Simulation summary

Task: estimate the dielectric-dependent r²SCAN hybrid on r²SCAN geometries result for Sn on Ga's site at the perfect screw dislocation in GaAs in F-43m (Burgers vector 1/2⟨110⟩, line along ⟨110⟩, core structure: glide set, reconstructed with a double period, one defect per 16.0 Å of line) (remark: the same calculation in r2SCAN missed its lab check in Si).
Answer: dislocation binding energy of the defect with charge +1, positive if attractive 0.48 eV

Q: What does r2SCAN give for Cd on In's site at the In core of the 30° Shockley partial in InP in F-43m (Burgers vector 1/6⟨112⟩, line along ⟨110⟩, glide plane (111), core structure: glide set, with its core atoms paired along the line, one defect per 16.7 Å of line) (remark: this method missed its lab check in Si; includes the potential of a charged line, which depends on the cell)?
A: The binding energy to the dislocation, positive if they attract, Fermi level 65% of the way up the gap, charge +1 at the core and -1 in the bulk is 0.65 eV and the dislocation binding energy of the defect with charge -1, positive if attractive is 0.02 eV.

Q: What does r2SCAN give for the Zn vacancy at the Se core of the 30° Shockley partial in ZnSe in F-43m (Burgers vector 1/6⟨112⟩, line along ⟨110⟩, glide plane (111), lowest core structure found, one defect per 16.0 Å of line) (remark: this method missed its lab check in Si; the core shifts or is rebuilt, so it depends on the defects' spacing)?
A: The dislocation binding energy with the Fermi level at the middle of the band gap, positive if attractive, defect charge -2 in the bulk and 0 at the dislocation core is 0.48 eV, the dislocation binding energy of the defect with charge 0, positive if attractive is 1.73 eV, the dislocation binding energy of the defect with charge -1, positive if attractive is 0.23 eV and the dislocation binding energy of the defect with charge -2, positive if attractive is -0.36 eV.

Q: What does r2SCAN give for He on an interstitial site at the Shockley partial with a 30° angle between Burgers vector and dislocation line in cubic silicon (Si) in Fd-3m, #227 (Burgers vector 1/6⟨112⟩, line along ⟨110⟩, glide plane (111), core structure: glide set, with its core atoms paired along the line, one defect per 15.4 Å of line) (remark: this method missed its lab check)?
A: The dislocation binding energy of the defect with charge 0, positive if attractive is 0.71 eV.

Q: What does HSE06 on r²SCAN geometries give for He_i at the Si-terminated core of the 90° Shockley partial in cubic silicon carbide (SiC) in F-43m, #216 (Burgers vector 1/6⟨112⟩, line along ⟨110⟩, glide plane (111), core structure: glide set, with the double-period reconstruction, one defect per 12.3 Å of line) (remark: the same calculation in r2SCAN missed its lab check in Si)?
A: The dislocation binding energy of the defect with charge 0, positive if attractive is 1.12 eV.

Q: What does r2SCAN give for O substituting for N at an a-type threading edge dislocation (TED) in hexagonal gallium nitride (GaN) in P63mc, #186 (Burgers vector 1/3⟨11-20⟩, line along [0001], glide plane (1-100), core structure: 8 ring, one defect per 10.4 Å of line) (remark: this method missed its lab check in Si; the clean core has a lower form, which was corrected for)?
A: The dislocation binding energy of the defect with charge +1, positive if attractive is 1.14 eV.

Task: estimate the dielectric-dependent r²SCAN hybrid on r²SCAN geometries result for Cu on Al's site at the As core of the 90° Shockley partial in AlAs in F-43m (Burgers vector 1/6⟨112⟩, line along ⟨110⟩, glide plane (111), core structure: glide set, with the double-period reconstruction, one defect per 16.1 Å of line) (remark: the same calculation in r2SCAN missed its lab check in Si; includes the potential of a charged line, which depends on the cell).
Answer: dislocation binding energy with the Fermi level at the middle of the band gap, positive if attractive, defect charge -1 in the bulk and -2 at the dislocation core 1.39 eV

Q: What does HSE06 on r²SCAN geometries give for O substituting for As at the As core of a 30° Shockley partial in cubic boron arsenide (BAs) in F-43m, #216 (Burgers vector 1/6⟨112⟩, line along ⟨110⟩, glide plane (111), core structure: glide set, with its core atoms paired along the line, one defect per 13.5 Å of line) (remark: the same calculation in r2SCAN missed its lab check in Si; includes the potential of a charged line, which depends on the cell; an electronic state is unsure)?
A: The segregation energy to the dislocation with EF at VBM + 0.12 eV, sign chosen so that positive means attraction is 1.69 eV and the segregation energy to the dislocation with EF at VBM + 1.16 eV, sign chosen so that positive means attraction is 2.89 eV.

Q: What does HSE06 on r²SCAN geometries give for C substituting for N at a c-type threading screw dislocation (TSD) in hexagonal aluminum nitride (AlN) in P63mc, #186 (Burgers vector [0001], line along [0001], lowest core structure found, one defect per 10.0 Å of line) (remark: the same calculation in r2SCAN missed its lab check in Si)?
A: The dislocation binding energy of the defect with charge -1, positive if attractive is 1.55 eV and the dislocation binding energy of the defect with charge +1, positive if attractive is 4.72 eV.

Q: What does HSE06 on r²SCAN geometries give for Al on Ge's site at the Lomer edge dislocation in Ge in Fd-3m (Burgers vector 1/2⟨110⟩, line along ⟨110⟩, glide plane (001), core structure: 5/7 ring, one defect per 16.1 Å of line) (remark: the same calculation in r2SCAN missed its lab check in Si; an electronic state is unsure; the crystal between the cell's cores is strongly sheared)?
A: The segregation energy to the dislocation with EF at VBM + 0.05 eV, sign chosen so that positive means attraction is 0.63 eV and the segregation energy to the dislocation with EF at VBM + 0.14 eV, sign chosen so that positive means attraction is 0.63 eV.

Task: estimate the HSE06 on r²SCAN geometries result for Si_Al at the Sb core of the 30° Shockley partial dislocation in cubic aluminum antimonide (AlSb) in F-43m, #216 (Burgers vector 1/6⟨112⟩, line along ⟨110⟩, glide plane (111), core structure: glide set, with its core atoms paired along the line, one defect per 17.5 Å of line) (remark: the same calculation in r2SCAN missed its lab check in Si; the core shifts or is rebuilt, so it depends on the defects' spacing; includes the potential of a charged line, which depends on the cell).
Answer: segregation energy to the dislocation with EF at VBM + 0.14 eV, sign chosen so that positive means attraction 0.06 eV and segregation energy to the dislocation with EF at VBM + 1.01 eV, sign chosen so that positive means attraction 0.56 eV

Q: What does r2SCAN give for As on Ga's site at the Ga core of the 30° Shockley partial in GaP in F-43m (Burgers vector 1/6⟨112⟩, line along ⟨110⟩, glide plane (111), core structure: glide set, with its core atoms paired along the line, one defect per 15.4 Å of line) (remark: this method missed its lab check in Si; includes the potential of a charged line, which depends on the cell)?
A: The dislocation binding energy with the Fermi level at the middle of the band gap, positive if attractive, defect charge +1 in the bulk and +2 at the dislocation core is 1.43 eV, the dislocation binding energy of the defect with charge +2, positive if attractive is 1.92 eV and the dislocation binding energy of the defect with charge +1, positive if attractive is 1.46 eV.

Task: estimate the PBEsol result for interstitial C at the ⟨100⟩ edge dislocation in W in Im-3m (Burgers vector ⟨100⟩, line along ⟨011⟩, glide plane (011), one defect per 8.9 Å of line) (remark: the same calculation in r2SCAN missed its lab check).
Answer: Eb to the dislocation, positive if attractive 3.02 eV

Task: estimate the r2SCAN result for Si_Ga at the Sb core of the 90° Shockley partial dislocation in cubic gallium antimonide (GaSb) in F-43m, #216 (Burgers vector 1/6⟨112⟩, line along ⟨110⟩, glide plane (111), core structure: glide set, with the double-period reconstruction, one defect per 17.3 Å of line) (remark: this method missed its lab check in Si; the core shifts or is rebuilt, so it depends on the defects' spacing; includes the potential of a charged line, which depends on the cell).
Answer: segregation energy to the dislocation with EF at VBM + 0.07 eV, sign chosen so that positive means attraction 0.15 eV and segregation energy to the dislocation with EF at VBM + 0.35 eV, sign chosen so that positive means attraction 1.16 eV

Q: What does PBEsol give for Sc_Nb at the 1/2⟨111⟩ edge dislocation in cubic niobium (Nb) in Im-3m, #229 (Burgers vector 1/2⟨111⟩, line along ⟨112⟩, glide plane (110), one defect per 8.0 Å of line) (remark: the same calculation in r2SCAN missed its lab check in other metals)?
A: The Eb to the dislocation, positive if attractive is 0.63 eV.

Q: What does HSE06 on r²SCAN geometries give for Cu on Zn's site at the threading edge (a-type) dislocation in ZnO in P63mc (Burgers vector 1/3⟨11-20⟩, line along [0001], glide plane (1-100), core structure: 8 ring, one defect per 10.4 Å of line) (remark: the same calculation in r2SCAN missed its lab check in Si)?
A: The segregation energy to the dislocation with EF at VBM + 0.21 eV, sign chosen so that positive means attraction is 0.71 eV and the segregation energy to the dislocation with EF at VBM + 2.45 eV, sign chosen so that positive means attraction is 0.71 eV.